According to r2SCAN, ThCoC₂ (space group Amm2) has a density of 9.96 g/cm³, an energy above competing phases of -35 meV/atom, a cohesive energy of 6.80 eV/atom and a states at Fermi level of 0.48 per eV per atom. At the r2SCAN level, UReB₄ (space group Cmmm) (no spin) shows a density of 12.71 g/cm³, a cohesive energy of 6.85 eV/atom and a states at Fermi level of 0.626 per eV per atom. At the r2SCAN+rVV10 level, α-GeSe (space group Pnma) shows a density of 5.36 g/cm³, an energy above competing phases of 26 meV/atom and a cohesive energy of 3.59 eV/atom. Experiment gives GeSe (Pnma) a density of 5.6 g/cm³ and a cohesive energy of 3.33 eV per atom (heats of formation). At the r2SCAN level, LuNiC (space group P4₂/mmc) shows a density of 9.61 g/cm³, a cohesive energy of 6.02 eV/atom and a states at Fermi level of 0.36 per eV per atom. At the r2SCAN level, Fe11Co3Au2 (space group Pm-3m) shows a density of 9.82 g/cm³, a cohesive energy of 4.49 eV/atom and a states at Fermi level of 0.49 per eV per atom. According to r2SCAN, RbGaF₃ (space group Fm3̄m) has a density of 4.22 g/cm³ and a cohesive energy of 3.99 eV/atom. At the PBE level, Fe₂Ni₂Pt (space group P4/m) shows a density of 11.38 g/cm³, an energy above competing phases of 11 meV/atom, a cohesive energy of 5.11 eV/atom and a states at Fermi level of 0.72 per eV per atom. At the PBE level, LiB₄N₄ (space group P6̄m2) shows a density of 2.22 g/cm³, an energy above competing phases of 165 meV/atom, a cohesive energy of 6.26 eV/atom and a states at Fermi level of 0.15 per eV per atom. According to r2SCAN, BaFeO2F (space group Pma2) has a density of 6.11 g/cm³ and a cohesive energy of 5.32 eV/atom. At the r2SCAN level, scandium chromite (space group R3c) shows a density of 4.58 g/cm³, an energy above competing phases of 39 meV/atom and a cohesive energy of 6.32 eV/atom. According to r2SCAN, Mn₅Fe₂Se₈ (space group P4̄2m) has a density of 4.54 g/cm³ and a cohesive energy of 3.77 eV/atom. At the r2SCAN+D4 level, hafnium trisulphide (space group P2₁/m) shows a density of 5.52 g/cm³ and an energy above competing phases of -32 meV/atom. In experiments on it, the density is 5.7 g/cm³. At the r2SCAN level, CaYb₄O₅ (space group I4/m) (no spin) shows a density of 9.89 g/cm³, a cohesive energy of 5.62 eV/atom and a states at Fermi level of 0.46 per eV per atom. At the r2SCAN level, HfPdGa (space group P-62c) shows a density of 11.52 g/cm³, a cohesive energy of 5.18 eV/atom and a states at Fermi level of 0.34 per eV per atom. According to r2SCAN, CaVHO₂ (space group C2/c) has a density of 3.92 g/cm³ and a cohesive energy of 5.22 eV/atom. At the r2SCAN+rVV10 level, ordered AuI₀.₅Br₀.₅ (space group C2/m) shows a density of 8.29 g/cm³, an energy above competing phases of 29 meV/atom and a cohesive energy of 2.64 eV/atom. According to r2SCAN+D4, silver monoiodide (space group P4₂/ncm) has a density of 5.68 g/cm³ and an energy above competing phases of 91 meV/atom. When AgI (cubic) is measured, the density is 5.67 g/cm³. At the r2SCAN+rVV10 level, Pb₃Rh₂Te₃ (space group R3̄) shows a density of 9.20 g/cm³, an energy above competing phases of 37 meV/atom, a cohesive energy of 3.94 eV/atom and a states at Fermi level of 0.04 per eV per atom. At the r2SCAN+rVV10 level, LiCaSb (space group F4̄3m) shows a density of 3.16 g/cm³, an energy above competing phases of 132 meV/atom and a cohesive energy of 3.19 eV/atom. At the r2SCAN+D4 level, Ra2P2PoS5 (space group P-1) shows a density of 5.03 g/cm³. At the r2SCAN+U level, Lu2FeO4 (space group I41/amd) shows a density of 8.14 g/cm³ and an energy above competing phases of 127 meV/atom. According to r2SCAN, BaAlBO₄ (space group I4̄) has a density of 4.19 g/cm³ and a cohesive energy of 6.28 eV/atom. According to r2SCAN, Li3YSb2 (space group P-3m1) (no spin) has a density of 4.58 g/cm³ and a cohesive energy of 3.30 eV/atom. At the r2SCAN+rVV10 level, Ag2HgBr4 (space group Fd-3m) shows a density of 6.18 g/cm³, an energy above competing phases of 25 meV/atom and a cohesive energy of 2.31 eV/atom. At the r2SCAN level, Sc₄Ir₇Ge₆ (space group Im3̄m) shows a density of 12.05 g/cm³, an energy above competing phases of -109 meV/atom, a cohesive energy of 6.18 eV/atom and a states at Fermi level of 0.38 per eV per atom. At the r2SCAN+rVV10 level, PbMn₂O₃(CO₃) (space group P1̄) shows a density of 6.26 g/cm³, an energy above competing phases of 67 meV/atom and a cohesive energy of 5.24 eV/atom. According to r2SCAN+rVV10, SrHgTe₂ (space group R3m) has a density of 6.09 g/cm³ and a cohesive energy of 2.87 eV/atom. At the r2SCAN level, LiMg₄HgTl₄ (space group P6₃/mmc) shows a density of 7.90 g/cm³, an energy above competing phases of 40 meV/atom, a cohesive energy of 1.82 eV/atom and a states at Fermi level of 0.34 per eV per atom. According to r2SCAN, ordered W₀.₅Mo₀.₅F₃ (space group Fm3̄m) has a density of 4.79 g/cm³, an energy above competing phases of 181 meV/atom and a cohesive energy of 4.74 eV/atom. At the r2SCAN level, half-Heusler ThNiSn shows a density of 9.63 g/cm³, an energy above competing phases of -107 meV/atom and a cohesive energy of 5.35 eV/atom. According to r2SCAN, Mg₂Hf₅O₁₂ (space group P1) has a density of 8.72 g/cm³, an energy above competing phases of 36 meV/atom and a cohesive energy of 7.24 eV/atom. According to r2SCAN+U, Sr2FeMoO6 (space group C2/m) has a density of 5.61 g/cm³. In experiments on Sr2FeMoO6 (double perovskite, P4/mmm), the density is 5714 kg/m³.